crystal & space group & case & method & remark & result \\
\hline
an O vacancy with added H near the interface of amorphous SiO2 on amorphous InGaZnO4 & - & 6.4 Å into the amorphous InGaZnO4 from interface 1 & HSE & one site in one model; the defect moves or rebonds away from this site; a lower structure may be missing; the passivant doesn't stay bonded at the defect; includes a wider rearrangement of the stack; an unsure charge correction; its depth differs with its charge; not checked against measurements & detachment energy of hydrogen as a free atom when the Fermi level lies at the valence band edge of amorphous InGaZnO$_{4}$ 5.27 eV; hydrogen binding energy (positive when bound, relative to the free atom) for a midgap Fermi level in amorphous InGaZnO$_{4}$ 3.96 eV; E$_{bind}$ of H (isolated-atom reference, positive = stable against loss of the atom), E$_{F}$ at the amorphous InGaZnO$_{4}$ CBM 2.65 eV \\
interstitial H near the interface of amorphous La2O3 on amorphous HfO2 & - & 2.6 Å into the amorphous HfO2 from interface 1, bonded to 1 O at charge +1, bonded to 1 Hf + 2 La at charge -1 & HISS & one site in one model; a metastable level in HSE06; the H stays a proton, with its electrons on the stack's own atoms; a charge may be bound only by the small cell; its depth differs with its charge; the same calculation in HSE06 missed its lab check & (0/-1) charge transition level above the VBM of amorphous La$_{2}$O$_{3}$ 1.89 eV \\
Ge-doped cubic BN (F-43m) with 3.12% of the N sites substituted (2.7×10²¹ cm⁻³) & - & periodic array of neutral dopants, at the undoped r2SCAN lattice, site symmetry 3m, no spin-orbit coupling & HSE06 on r2SCAN geometries & not checked against measurements; another form is close in energy, and other methods may prefer it & shift of the lowest majority-spin VBM-derived level upon doping -0.472 eV; majority-spin spectral weight of the lowest VBM sublevel 23 %; doping-induced valence-band-edge shift ΔE$_{v}$ for the second-lowest split component (majority spin) -0.431 eV; majority-spin spectral weight carried by the second-lowest level arising from the splitting of the valence band maximum (VBM) 50 %; shift on doping of the third-lowest level into which the valence band edge splits, majority spin 1.705 eV; majority-spin spectral weight of the third-lowest split valence-band-edge level 9 % \\
monoclinic HfO2 & P21/c & C on O's site next to La on Hf's site, charge 0, at a 4-fold site of O, C1 symmetry, local vibrational mode: the highest of 2, mainly a stretch of O-C & r²SCAN & its lab check passed, but had no case like this & ¹²C→¹³C isotope shift of the harmonic frequency for the defect's C atom -22.6 1/cm; Δω$_{harm}$ (¹⁶O → ¹⁸O at an O site 1.41 Å from the defect C) -23.9 1/cm \\
gas-phase dissociative electron attachment e⁻ + Sc(OEt)3 → Sc(OEt)2⁻ + OEt & - & - & B2GP-PLYP-D3(BJ)//ωB97X-D3(BJ) & not checked against measurements; a structure keeps a stray imaginary mode & 0 K thermochemical threshold energy 4.30 eV \\
non-crystalline In–Ga–Zn oxide with [In]:[Ga]:[Zn] = 3:1:1 & - & Zn atom (bonded to 4 O; 3.99 Å from the defect) at interstitial H (charge -1; as H on metal; nearest metals Zn at 1.6 Å, Ga at 1.8 Å, In at 3.1 Å, In at 3.3 Å and In at 3.3 Å) & LAK on r2SCAN geometries & such values missed their lab check; a learned potential made the glass; usually not the lowest form at this charge & electric quadrupole interaction constant C_Q(⁶⁷Zn) 23.5 MHz \\
atomic C adsorbed on Si-terminated tetragonal WSi2(112) precovered with 14.5 Si per nm² & - & 1.24 nm² cell & rev-vdW-DF2 & the search may have missed a lower arrangement of the layer & shortest C–Si bond length between adsorbate and surface 1.80 Å \\
non-crystalline In–Ga–Zn oxide with [In]:[Ga]:[Zn] = 1:1:2 & - & O atom (bonded to 2 Ga and 1 Zn; to 1 Ga and 2 Zn without the defect; 3.23 Å from the defect) at an O vacancy with one H 2.2 Å away (charge -1; as H on metal; the missing O was bonded to 2 Ga and 1 Zn; the metals nearest to the vacant site are Ga at 1.6 Å, Zn at 1.7 Å, Ga at 2.7 Å, Zn at 3.1 Å and Zn at 3.2 Å) & r²SCAN & such values missed their lab check; a learned potential made the glass; metals trap two of the electrons, and in HSE06 such forms are almost never as stable as charge +1; includes a lasting rearrangement of the glass & ¹⁷O quadrupole coupling constant (C_Q) 5.67 MHz; quadrupolar asymmetry parameter η$_{Q}$ 0.48 \\